First-principles data

| formula | symmetry | case | functional | result | experimental value |
|---|---|---|---|---|---|
| ZnHg2Pt3 | P4/mmm, #123 | - | HSE06, intrinsic part, bands filled at 300 K | spin Hall conductivity σSH from the HSE06 hybrid functional 520 ħ/e S/cm; σSH (HSE06, spin ∥ spin current) 0 ħ/e S/cm | - |
| Ni3Si7P10 | Cm | - | PBEsol, at 300 K with vibrations | vibrationally corrected PBEsol equilibrium volume at 300 K 17.25 Å3/atom | - |
| CrMnCsBr6 | R3, #146 | transition: Curie | r²SCAN+U+rVV10 fit to orders, mean field | mean-field Curie temperature from energy mapping 325 K | - |
| GdN | Fm-3m | - | DFT (r2SCAN) | E_form -1.78 eV/atom | formation enthalpy -331 kJ/mol, or -1.72 eV/atom (rock salt) |
| Ta2V3Ga | P63/mmc | - | DFT (r2SCAN) | calculated energy gap 0.00 eV | - |
| BaMg2F6 | P4/mmm | - | r²SCAN+rVV10 | ρ_calc 3.93 g cm⁻³; energy above the convex hull of competing phases 48 meV/atom; cohesive energy (E_coh) 5.20 eV/atom | - |
| LaBiNb2O8 | P2 | - | DFT (r2SCAN) | static dielectric constant 50.1 | - |
| CaCdSe4C4N4 | I-4, #82 | - | hybrid DFT (HSE06) | calculated Eg^dir 3.93 eV | - |
| Y3As2Te | P-3m1, #164 | pair: As Te | PET-MAD, in a cluster expansion on structures that the potential relaxed and DFT didn't | order–disorder Tc (MLIP cluster expansion) 510 K; temperature for complete loss of chemical long-range order from an MLIP cluster expansion (CE) 520 K; antisite concentration at 1000 K from a cluster expansion fitted to a machine-learned potential 66.7 %; ordering energy from an MLIP-based cluster expansion 20 meV/atom | - |
| HfCu2Sr2S5 | C2/m, #12 | - | DFT (r2SCAN) | static dielectric constant 23.1 | - |
| CaLaRu4Si4 | P4/mmm | - | r²SCAN+rVV10 | V/N 17.2 Å3/atom | - |
| NaScS2O8 | R3, #146 | - | r²SCAN+rVV10 | ρ_calc 2.36 g cm⁻³; cohesive energy (E_coh) 5.03 eV/atom | - |